gold antimonide (Au8Sb) in #139, (110) surface, slab thickness = 12.6 Å
functional: HSE06
work function φ: 4.9 eV

Ca2Mg2Cu intermetallic, slab model of the (11-20) surface, ≈8-Å-thick layer with the outermost Ca substituted by Li, indices in the ordered crystal's lattice basis
functional: PBEsol
remark: doubtful
DOS within ~0.2 eV of EF: 0.481 states/eV per atom

gold oxide (AuO) in #88, (110) surface, slab thickness = 9.6 Å
functional: r2SCAN
surface energy per unit area: 0.9 J/m²

Y3TaPt12 intermetallic in #123, neutral yttrium vacancy (V_{Y}) (site 2 of 2), 32-atom cell, μi = μi(pure element)
functional: r²SCAN+D3(BJ)-ATM
formation energy E_f: 5.8 eV

Mg2Rh2Zn in P4/mbm, neutral Zn vacancy, 40-atom cell, from the pure elements
functional: LDA
remark: doubtful: it includes the strain energy of another functional's geometry
formation energy E_f: 3.2 eV

Sc4InGaN2 in P-6m2, (11-20) surface, 8.0 Å film
functional: r2SCAN
DOS within ~0.2 eV of EF: 0.592 states/eV per atom

Nb2Pd intermetallic in #69, titanium-for-niobium substitution (Ti_{Nb}), 1/18 substitution
functional: r2SCAN
DOS within ~0.4 eV of EF: 0.760 states/eV per atom

NiCuAl4 in P-3m1
functional: LAK
DOS within ~0.4 eV of EF: 0.351 states/eV per atom

Mg2NiAg intermetallic in #225
functional: HSE06
calculated energy band gap: 0.0 eV

fergusonite LuNbO4 in C2/c
functional: r²SCAN0
calculated largest gap near EF: 6.386 eV
calculated energy gap between occupied and unoccupied states: 6.386 eV

tantalum niobium carbide (TaNb5C3) in #146
functional: HSEsol
remark: doubtful: the average over energy may be far from the value at the Fermi level itself, and can even change the other way
DOS within ~0.4 eV of EF: 0.264 states/eV per atom

lithium iron bromide (Li2FeBr4) in #65
functional: r²SCAN0
calculated energy gap between occupied and unoccupied states: 4.674 eV
maximum spin magnetic moment on a single atom: 3.736 Bohr magnetons